Simulation summary

hexagonal Pd2Ge, [0001], [11-20] shear strain component = +5.4% by r²SCAN+D3(BJ)-ATM => calculated band-gap energy 0.0 eV
Ca2LaTaO6 in No. 12 by HSE06 => calculated band-gap energy 5.0 eV
AgTlS in No. 187 by HSE06 => calculated band-gap energy 0.4 eV
SnGeO4 in No. 109 by PBE0 => calculated band-gap energy 3.8 eV
Sc2GaN3 in No. 11, lattice parameters set to Sc2InN3 values by M06-2X => calculated band-gap energy 4.7 eV
Sn3Si11 in No. 160 by WC (remark: doubtful: the gap is so narrow that the bands may be crossed or inverted) => calculated band-gap energy 0.1 eV
In4AsBi3 in No. 25 by PBEsol+D3(BJ) => calculated band-gap energy 0.0 eV
LaHS2 in No. 11 by HSE06 => calculated band-gap energy 3.4 eV
Mg2NaAlTe4 in No. 121, lattice parameters set to Mg2AgAlTe4 values by r²SCAN+D3(BJ) => calculated band-gap energy 3.2 eV
Ca5Bi2O2 in P4/mmm by optB86b-vdW => calculated band-gap energy 0.6 eV
Al3Zn2Sn in P4/mmm by HSE06 => calculated band-gap energy 0.0 eV
Sr3PCl3 in No. 221 by SCAN0 => calculated band-gap energy 3.4 eV